Relaxed structures from a DFT study of these cases:
- Mo(CO)6 adsorbed on a full inhibitor layer of butyltrihydroxysilane (bound by Si(nBu)(OH)3 → SiC4H11O3* + ½ H2; 5.6 per nm²) on bare TiN(100)
- the reaction [C4H11O3Si]* + Mo(CO)6 → [C4H11O3Si]Mo(CO)5* + CO at a full inhibitor layer of butyltrihydroxysilane (bound by Si(nBu)(OH)3 → SiC4H11O3* + ½ H2; 5.6 per nm²) on bare TiN(100)
- the reaction Mo(CO)6 → Mo(CO)5* + CO* at a full inhibitor layer of butyltrihydroxysilane (bound by Si(nBu)(OH)3 → SiC4H11O3* + ½ H2; 5.6 per nm²) on bare TiN(100)
- Mo(CO)6 adsorbed on a full inhibitor layer of butyltrihydroxysilane (bound by Si(nBu)(OH)3 → SiC4H11O3* + ½ H2; 5.6 per nm²), less one molecule per cell, on bare TiN(100)
- the reaction [C4H11O3Si]* + Mo(CO)6 → [C4H11O3Si]Mo(CO)5* + CO at a full inhibitor layer of butyltrihydroxysilane (bound by Si(nBu)(OH)3 → SiC4H11O3* + ½ H2; 5.6 per nm²), less one molecule per cell, on bare TiN(100)
- the reaction Mo(CO)6 → Mo(CO)5* + CO* at a full inhibitor layer of butyltrihydroxysilane (bound by Si(nBu)(OH)3 → SiC4H11O3* + ½ H2; 5.6 per nm²), less one molecule per cell, on bare TiN(100)

They can include metastable forms and reference structures, such as a clean host or a free molecule. Learned potentials proposed many of the starting structures, and made any amorphous part.

A slab (C42H99MoN80O33Si9Ti80), relaxed in r2SCAN+rVV10 with the first 80 atoms held:
344
Lattice="13.3585 0 0 0 13.3585 0 0 0 32.5" pbc="T T F"
N 0 0 6
N 6.679 0 6
Ti 4.676 0.668 6
Ti 11.355 0.668 6
N 2.672 1.336 6
N 9.351 1.336 6
Ti 0.668 2.004 6
Ti 7.347 2.004 6
N 5.343 2.672 6
N 12.023 2.672 6
Ti 3.34 3.34 6
Ti 10.019 3.34 6
N 1.336 4.008 6
N 8.015 4.008 6
Ti 6.011 4.676 6
Ti 12.691 4.676 6
N 4.008 5.343 6
N 10.687 5.343 6
Ti 2.004 6.011 6
Ti 8.683 6.011 6
N 0 6.679 6
N 6.679 6.679 6
Ti 4.676 7.347 6
Ti 11.355 7.347 6
N 2.672 8.015 6
N 9.351 8.015 6
Ti 0.668 8.683 6
Ti 7.347 8.683 6
N 5.343 9.351 6
N 12.023 9.351 6
Ti 3.34 10.019 6
Ti 10.019 10.019 6
N 1.336 10.687 6
N 8.015 10.687 6
Ti 6.011 11.355 6
Ti 12.691 11.355 6
N 4.008 12.023 6
N 10.687 12.023 6
Ti 2.004 12.691 6
Ti 8.683 12.691 6
Ti 0 0 8.112
Ti 6.679 0 8.112
N 4.676 0.668 8.112
N 11.355 0.668 8.112
Ti 2.672 1.336 8.112
Ti 9.351 1.336 8.112
N 0.668 2.004 8.112
N 7.347 2.004 8.112
Ti 5.343 2.672 8.112
Ti 12.023 2.672 8.112
N 3.34 3.34 8.112
N 10.019 3.34 8.112
Ti 1.336 4.008 8.112
Ti 8.015 4.008 8.112
N 6.011 4.676 8.112
N 12.691 4.676 8.112
Ti 4.008 5.343 8.112
Ti 10.687 5.343 8.112
N 2.004 6.011 8.112
N 8.683 6.011 8.112
Ti 0 6.679 8.112
Ti 6.679 6.679 8.112
N 4.676 7.347 8.112
N 11.355 7.347 8.112
Ti 2.672 8.015 8.112
Ti 9.351 8.015 8.112
N 0.668 8.683 8.112
N 7.347 8.683 8.112
Ti 5.343 9.351 8.112
Ti 12.023 9.351 8.112
N 3.34 10.019 8.112
N 10.019 10.019 8.112
Ti 1.336 10.687 8.112
Ti 8.015 10.687 8.112
N 6.011 11.355 8.112
N 12.691 11.355 8.112
Ti 4.008 12.023 8.112
Ti 10.687 12.023 8.112
N 2.004 12.691 8.112
N 8.683 12.691 8.112
N 0.002 -0.001 10.248
Ti 4.683 0.672 10.244
Ti 11.361 0.672 10.224
N 9.352 1.339 10.238
Ti 0.664 2.002 10.243
Ti 7.341 1.997 10.226
N 5.344 2.676 10.248
Ti 3.339 3.332 10.223
Ti 10.013 3.336 10.24
N 1.336 4.007 10.245
Ti 6.01 4.684 10.239
Ti 12.69 4.665 10.223
N 10.688 5.34 10.242
Ti 2.002 6.017 10.235
Ti 8.687 6.012 10.218
N 6.68 6.677 10.241
Ti 11.362 7.346 10.233
Ti 4.678 7.355 10.219
N 2.674 8.019 10.248
Ti 0.669 8.685 10.226
Ti 7.336 8.67 10.215
N 12.031 9.351 10.244
Ti 3.339 10.024 10.243
Ti 10.039 9.999 10.209
N 8.017 10.687 10.221
Ti 5.995 11.365 10.21
Ti 12.706 11.355 10.243
N 4.005 12.028 10.244
N 10.687 12.021 10.236
Ti 2.01 12.693 10.229
Ti 8.67 12.716 10.219
N 6.676 0.001 10.266
N 2.672 1.335 10.271
N 12.019 2.669 10.268
N 8.012 4.007 10.264
N 4.006 5.345 10.261
N 0.001 6.678 10.263
N 9.353 8.011 10.252
N 5.343 9.357 10.262
N 1.341 10.688 10.269
Ti 8.018 10.686 12.189
N 11.348 0.64 12.295
N 4.683 0.682 12.341
Ti 9.343 1.319 12.302
N 0.656 2.01 12.342
N 7.35 1.984 12.294
Ti 5.345 2.67 12.333
N 3.341 3.329 12.281
N 10.002 3.34 12.335
Ti 1.322 4.007 12.325
N 6.001 4.7 12.323
N 12.692 4.656 12.282
Ti 10.689 5.338 12.319
N 1.995 6.027 12.314
N 8.687 6.005 12.281
Ti 6.684 6.709 12.321
N 4.692 7.352 12.278
N 11.353 7.357 12.318
Ti 2.688 8.029 12.33
N 0.679 8.676 12.294
N 7.353 8.713 12.3
Ti 12.027 9.362 12.328
N 3.343 10.035 12.339
N 10.011 10.014 12.293
N 6.036 11.349 12.279
N 12.679 11.364 12.337
Ti 4.02 12.035 12.33
Ti 10.675 12.01 12.26
N 2.011 12.681 12.292
N 8.677 12.675 12.317
Ti 13.355 13.354 12.33
Ti 2.669 1.341 12.432
Ti 12.001 2.645 12.431
Ti 8.012 4.021 12.403
Ti 4.006 5.346 12.396
Ti 0.01 6.688 12.414
Ti 9.368 8.029 12.391
Ti 5.362 9.371 12.445
Ti 1.328 10.693 12.428
Ti 6.708 13.343 12.497
O 2.544 1.24 14.415
O 11.792 2.449 14.412
O 5.481 2.815 14.425
O 7.834 3.97 14.375
O 1.476 4.099 14.412
O 3.821 5.289 14.366
O 10.875 5.379 14.397
O 13.238 6.606 14.382
O 6.828 6.945 14.419
O 9.263 7.973 14.359
O 2.959 8.066 14.421
O 5.309 9.37 14.41
O 1.159 10.626 14.43
O 4.246 12.117 14.408
O 6.676 13.214 14.447
O 0.177 0.052 14.46
O 9.454 1.225 14.474
O 12.181 9.468 14.452
O 10.268 11.663 14.517
H 8.657 0.833 14.869
H 1.068 3.326 14.95
H 10.458 4.606 14.922
H 3.808 11.367 14.923
H 5.142 2.012 14.973
H 6.417 6.161 14.958
H 2.529 7.333 14.975
H 11.795 8.674 14.974
H 13.048 12.729 15.004
H 8.946 3.715 15.132
H 4.944 5.198 15.131
H 3.743 1.035 15.231
H 12.971 2.35 15.222
H 10.39 7.729 15.196
H 2.334 10.365 15.208
Si 6.555 3.688 15.329
Si 2.584 4.904 15.334
Si 11.988 6.194 15.314
H 1.013 6.446 15.256
Si 8.013 7.652 15.32
Si 4.054 8.924 15.332
H 6.661 9.416 15.347
Si 1.289 0.895 15.366
Si 10.538 2.138 15.384
Si 13.306 10.214 15.403
C 9.891 11.012 15.394
Si 5.381 12.899 15.359
O 9.807 3.559 15.704
O 5.833 5.111 15.688
O 4.626 0.954 15.753
O 0.501 2.286 15.753
O 1.863 6.299 15.816
O 11.247 7.593 15.755
O 3.197 10.258 15.755
O 7.466 9.129 15.879
O 12.58 11.614 15.952
H 8.39 5.501 16.283
H 4.942 7.015 16.532
H 3.359 2.941 16.568
H 13.009 4.382 16.644
H 7.178 1.791 16.651
C 8.463 6.504 16.712
H 0.892 8.36 16.747
C 3.128 3.978 16.837
C 12.322 5.21 16.84
C 4.624 8.016 16.842
H 6.122 11.042 16.837
H 1.98 12.373 16.809
C 7.038 2.843 16.895
H 9.528 6.616 16.919
H 4.441 11.421 16.85
H 12.61 11.776 16.901
C 5.429 11.884 16.918
C 1.814 0.087 16.962
O 8.26 0.063 16.956
H 10.942 0.306 16.99
C 11.047 1.395 17.007
H 11.352 4.735 17.042
C 0.298 9.255 16.956
C 8.361 12.275 16.953
H 12.122 1.584 17.08
H 8.039 3.209 17.14
H 4.094 4.419 17.103
Mo 8.973 10.397 17.122
H 2.813 0.493 17.169
H 5.548 8.515 17.157
H 12.678 8.887 17.287
H 2.754 7.44 17.78
H 1.961 10.343 17.766
H 1.267 3.549 17.864
H 6.664 6.204 17.859
C 9.929 8.766 17.93
H 5.205 2.439 17.962
C 7.687 6.544 18.027
C 6.157 2.942 18.143
H 10.272 3.076 18.133
C 2.23 4.024 18.075
C 12.729 5.98 18.101
H 0.429 6.25 18.055
C 3.705 7.903 18.059
C 0.954 10.067 18.084
C 10.398 11.238 18.107
H 13.311 13.236 18.095
C 0.942 0.335 18.202
H 12.183 6.92 18.154
H 0.415 11.007 18.242
H 0.745 1.408 18.297
C 10.376 1.993 18.256
H 2.012 5.066 18.327
C 5.478 12.477 18.33
H 4.984 0.097 18.353
H 9.362 1.606 18.36
H 5.918 3.99 18.356
H 7.601 7.574 18.396
H 3.471 8.903 18.434
H 8.421 4.658 18.725
O 10.442 8.109 18.716
O 11.291 11.713 18.679
H 6.503 12.65 18.668
H 4.595 6.09 18.779
C 7.943 10.169 18.875
H 3.154 2.325 18.996
H 3.733 11.436 18.997
H 7.156 1.307 19.111
C 8.339 5.682 19.102
C 4.356 7.087 19.172
H 5.204 10.528 19.197
C 2.885 3.351 19.273
H 13.022 4.253 19.341
H 11.385 4.861 19.321
H 9.365 6.024 19.265
H 1.247 8.298 19.281
C 4.778 11.531 19.305
H 12.165 2.124 19.429
C 6.833 2.32 19.363
C 12.434 5.175 19.359
H 5.318 7.544 19.431
C 1.023 9.355 19.441
H 1.885 12.148 19.357
C 11.151 1.725 19.539
H 3.831 3.857 19.487
C 1.578 13.186 19.494
H 7.749 2.875 19.586
H 2.501 0.389 19.679
H 11.269 0.647 19.679
H 12.253 9.086 19.778
O 7.498 10.057 19.924
H 1.871 9.763 20.003
H 2.544 6.484 20.195
H 1.071 2.839 20.343
H 6.549 5.356 20.285
C 13.126 9.493 20.286
H 5.041 1.708 20.42
C 7.579 5.697 20.42
C 3.508 6.944 20.425
C 2.026 3.336 20.526
H 12.92 10.539 20.514
H 13.103 12.702 20.541
C 5.956 2.274 20.605
C 8.908 12.731 20.642
H 10.396 3.426 20.657
C 12.682 5.935 20.652
H 0.345 6.322 20.697
H 12.007 6.788 20.736
C 0.662 13.27 20.708
C 10.495 2.343 20.766
H 7.538 6.708 20.835
C 4.854 11.966 20.759
H 0.372 0.939 20.93
H 9.49 1.942 20.922
H 5.663 3.276 20.929
H 1.806 4.349 20.869
H 3.308 7.915 20.883
H 4.36 12.928 20.911
H 5.892 12.074 21.084
H 8.049 5.049 21.163
H 4.004 6.317 21.17
H 13.232 8.957 21.232
H 2.523 2.807 21.343
H 6.477 1.797 21.438
H 4.373 11.239 21.418
H 12.531 5.296 21.525
O 9.479 12.243 21.482
H 1.152 12.864 21.596
H 11.075 2.15 21.671

A slab (C41H99MoN80O32Si9Ti80), relaxed in r2SCAN+rVV10 with the first 80 atoms held:
342
Lattice="13.3585 0 0 0 13.3585 0 0 0 32.5" pbc="T T F"
N 0 0 6
N 6.679 0 6
Ti 4.676 0.668 6
Ti 11.355 0.668 6
N 2.672 1.336 6
N 9.351 1.336 6
Ti 0.668 2.004 6
Ti 7.347 2.004 6
N 5.343 2.672 6
N 12.023 2.672 6
Ti 3.34 3.34 6
Ti 10.019 3.34 6
N 1.336 4.008 6
N 8.015 4.008 6
Ti 6.011 4.676 6
Ti 12.691 4.676 6
N 4.008 5.343 6
N 10.687 5.343 6
Ti 2.004 6.011 6
Ti 8.683 6.011 6
N 0 6.679 6
N 6.679 6.679 6
Ti 4.676 7.347 6
Ti 11.355 7.347 6
N 2.672 8.015 6
N 9.351 8.015 6
Ti 0.668 8.683 6
Ti 7.347 8.683 6
N 5.343 9.351 6
N 12.023 9.351 6
Ti 3.34 10.019 6
Ti 10.019 10.019 6
N 1.336 10.687 6
N 8.015 10.687 6
Ti 6.011 11.355 6
Ti 12.691 11.355 6
N 4.008 12.023 6
N 10.687 12.023 6
Ti 2.004 12.691 6
Ti 8.683 12.691 6
Ti 0 0 8.112
Ti 6.679 0 8.112
N 4.676 0.668 8.112
N 11.355 0.668 8.112
Ti 2.672 1.336 8.112
Ti 9.351 1.336 8.112
N 0.668 2.004 8.112
N 7.347 2.004 8.112
Ti 5.343 2.672 8.112
Ti 12.023 2.672 8.112
N 3.34 3.34 8.112
N 10.019 3.34 8.112
Ti 1.336 4.008 8.112
Ti 8.015 4.008 8.112
N 6.011 4.676 8.112
N 12.691 4.676 8.112
Ti 4.008 5.343 8.112
Ti 10.687 5.343 8.112
N 2.004 6.011 8.112
N 8.683 6.011 8.112
Ti 0 6.679 8.112
Ti 6.679 6.679 8.112
N 4.676 7.347 8.112
N 11.355 7.347 8.112
Ti 2.672 8.015 8.112
Ti 9.351 8.015 8.112
N 0.668 8.683 8.112
N 7.347 8.683 8.112
Ti 5.343 9.351 8.112
Ti 12.023 9.351 8.112
N 3.34 10.019 8.112
N 10.019 10.019 8.112
Ti 1.336 10.687 8.112
Ti 8.015 10.687 8.112
N 6.011 11.355 8.112
N 12.691 11.355 8.112
Ti 4.008 12.023 8.112
Ti 10.687 12.023 8.112
N 2.004 12.691 8.112
N 8.683 12.691 8.112
Ti 4.684 0.671 10.244
Ti 11.361 0.672 10.223
N 9.351 1.339 10.237
Ti 0.665 2.002 10.243
Ti 7.341 1.997 10.226
N 5.344 2.676 10.249
Ti 3.339 3.332 10.223
Ti 10.013 3.335 10.24
N 1.335 4.007 10.245
Ti 6.01 4.684 10.24
Ti 12.689 4.666 10.223
N 10.687 5.34 10.242
Ti 2.002 6.016 10.235
Ti 8.687 6.012 10.219
N 6.679 6.677 10.242
Ti 11.362 7.345 10.233
Ti 4.678 7.355 10.22
N 2.673 8.019 10.248
Ti 0.668 8.685 10.226
Ti 7.336 8.669 10.215
N 12.031 9.35 10.244
Ti 3.339 10.023 10.243
Ti 10.039 9.999 10.208
N 8.017 10.686 10.222
Ti 5.995 11.364 10.21
Ti 12.706 11.354 10.242
N 4.005 12.027 10.245
N 10.687 12.021 10.235
Ti 2.01 12.692 10.229
Ti 8.67 12.715 10.218
N 0.002 13.357 10.248
N 6.676 0.001 10.266
N 2.673 1.335 10.271
N 12.02 2.669 10.268
N 8.013 4.007 10.264
N 4.006 5.345 10.261
N 0.001 6.678 10.264
N 9.354 8.012 10.252
N 5.343 9.357 10.262
N 1.342 10.687 10.269
Ti 8.018 10.685 12.189
N 11.349 0.64 12.294
N 4.683 0.682 12.34
Ti 9.344 1.319 12.302
N 0.657 2.009 12.341
N 7.351 1.984 12.294
Ti 5.345 2.67 12.334
N 3.341 3.329 12.281
N 10.002 3.34 12.334
Ti 1.323 4.007 12.325
N 6.001 4.7 12.324
N 12.692 4.656 12.282
Ti 10.688 5.338 12.319
N 1.995 6.026 12.314
N 8.687 6.005 12.281
Ti 6.684 6.709 12.322
N 4.692 7.351 12.278
N 11.352 7.356 12.319
Ti 2.688 8.028 12.331
N 0.679 8.675 12.294
N 7.352 8.713 12.3
Ti 12.028 9.361 12.328
N 3.343 10.035 12.338
N 10.011 10.014 12.292
N 6.036 11.348 12.278
N 12.68 11.363 12.337
Ti 4.02 12.034 12.33
Ti 10.676 12.01 12.259
N 2.011 12.681 12.291
N 8.677 12.675 12.317
Ti 13.355 13.354 12.331
Ti 2.669 1.341 12.431
Ti 12.001 2.646 12.43
Ti 8.012 4.02 12.404
Ti 4.006 5.346 12.397
Ti 0.009 6.687 12.415
Ti 9.367 8.029 12.391
Ti 5.362 9.371 12.446
Ti 1.328 10.693 12.428
Ti 6.708 13.343 12.496
O 2.545 1.241 14.413
O 11.794 2.452 14.41
O 5.483 2.815 14.426
O 7.835 3.969 14.377
O 1.475 4.098 14.411
O 3.821 5.288 14.367
O 10.87 5.378 14.398
O 13.235 6.602 14.384
O 6.828 6.947 14.421
O 9.261 7.976 14.36
O 2.958 8.066 14.42
O 5.308 9.369 14.41
O 1.161 10.623 14.429
O 4.244 12.116 14.408
O 6.673 13.213 14.444
O 0.177 0.052 14.458
O 9.457 1.225 14.469
O 12.183 9.466 14.452
O 10.279 11.666 14.514
H 8.66 0.835 14.866
H 1.069 3.325 14.949
H 10.455 4.604 14.922
H 3.807 11.365 14.924
H 5.143 2.011 14.974
H 6.418 6.163 14.96
H 2.527 7.333 14.975
H 11.796 8.672 14.974
H 13.051 12.727 15.004
H 8.946 3.711 15.135
H 4.944 5.198 15.132
H 3.743 1.037 15.23
H 12.974 2.35 15.223
H 10.389 7.73 15.197
H 2.336 10.364 15.208
Si 6.556 3.689 15.331
Si 2.584 4.904 15.335
Si 11.984 6.192 15.317
H 1.011 6.444 15.258
Si 8.012 7.657 15.322
Si 4.054 8.922 15.331
Si 1.29 0.894 15.365
Si 10.542 2.136 15.381
H 6.663 9.422 15.352
Si 13.309 10.21 15.402
C 9.898 11.008 15.384
Si 5.379 12.899 15.357
O 9.807 3.554 15.707
O 5.834 5.112 15.689
O 4.626 0.954 15.753
O 0.503 2.285 15.753
O 1.862 6.299 15.817
O 11.245 7.593 15.757
O 3.198 10.257 15.756
O 7.466 9.134 15.884
O 12.588 11.612 15.951
H 8.384 5.506 16.293
H 4.93 7.008 16.53
H 3.339 2.936 16.571
H 12.99 4.372 16.647
H 7.178 1.795 16.661
C 8.461 6.512 16.717
H 0.886 8.351 16.746
C 3.124 3.976 16.838
C 12.307 5.204 16.843
C 4.621 8.011 16.84
H 6.131 11.047 16.838
H 1.976 12.367 16.802
O 8.26 0.067 16.914
C 7.038 2.847 16.901
H 9.526 6.621 16.922
H 4.447 11.416 16.854
H 12.608 11.77 16.902
C 5.433 11.885 16.916
C 8.37 12.279 16.924
C 1.818 0.082 16.957
H 10.951 0.294 16.968
C 11.053 1.382 16.997
H 11.333 4.734 17.038
C 0.297 9.25 16.955
H 12.127 1.574 17.076
H 8.039 3.215 17.144
H 4.097 4.405 17.099
Mo 8.981 10.406 17.116
H 2.82 0.481 17.16
H 5.551 8.503 17.152
H 12.675 8.887 17.286
H 2.75 7.452 17.785
H 1.966 10.328 17.764
H 1.258 3.581 17.871
H 6.66 6.227 17.865
C 9.926 8.77 17.935
H 5.204 2.448 17.968
C 7.685 6.562 18.033
C 6.156 2.951 18.148
H 10.292 3.051 18.15
C 2.23 4.038 18.078
C 12.712 5.965 18.109
H 0.414 6.226 18.072
C 3.705 7.908 18.061
C 0.958 10.057 18.083
C 10.417 11.24 18.09
H 13.321 13.238 18.102
C 0.955 0.333 18.203
C 10.376 1.963 18.249
H 12.174 6.909 18.163
H 0.425 11 18.241
H 4.971 0.096 18.348
H 0.763 1.407 18.301
H 9.352 1.594 18.329
H 2.034 5.083 18.332
C 5.483 12.484 18.325
H 5.917 4.001 18.356
H 7.604 7.594 18.397
H 3.481 8.91 18.434
H 8.41 4.674 18.734
O 10.437 8.115 18.723
O 11.316 11.698 18.666
H 6.508 12.678 18.65
H 4.582 6.089 18.784
C 8.006 10.267 18.911
H 3.127 2.321 18.993
H 3.767 11.405 19.009
H 7.145 1.32 19.131
C 8.332 5.699 19.11
C 4.355 7.09 19.173
H 5.264 10.54 19.217
C 2.878 3.351 19.273
H 12.981 4.228 19.343
H 11.352 4.857 19.331
H 9.36 6.036 19.272
H 1.238 8.284 19.277
C 4.811 11.532 19.314
H 1.896 12.136 19.347
C 6.829 2.339 19.375
C 12.406 5.158 19.365
H 5.322 7.539 19.425
C 1.024 9.343 19.438
C 11.128 1.652 19.537
H 12.137 2.072 19.465
H 3.833 3.84 19.482
C 1.6 13.178 19.488
H 11.257 0.572 19.636
H 7.748 2.89 19.593
H 2.53 0.371 19.662
H 12.252 9.095 19.783
H 1.878 9.741 19.999
O 7.618 10.248 19.987
H 2.544 6.509 20.214
H 6.541 5.386 20.292
C 13.131 9.491 20.289
H 5.033 1.742 20.434
H 1.058 2.877 20.352
C 7.572 5.72 20.427
C 3.514 6.962 20.433
C 2.025 3.351 20.531
H 12.938 10.54 20.519
C 5.947 2.31 20.614
H 13.13 12.716 20.553
H 10.27 3.28 20.69
C 12.67 5.912 20.658
H 0.34 6.281 20.701
H 12.011 6.778 20.742
C 0.698 13.271 20.711
C 10.429 2.201 20.773
H 7.537 6.732 20.841
C 4.875 11.989 20.762
H 0.423 0.944 20.935
H 9.451 1.733 20.911
H 5.653 3.317 20.919
H 1.831 4.368 20.878
H 3.325 7.938 20.887
H 4.358 12.941 20.899
H 5.909 12.124 21.087
H 8.039 5.071 21.171
H 4.01 6.336 21.179
H 13.236 8.953 21.233
H 2.516 2.809 21.343
H 4.409 11.26 21.429
H 6.465 1.848 21.458
H 12.508 5.278 21.531
H 1.191 12.858 21.593
H 11.015 2.019 21.677
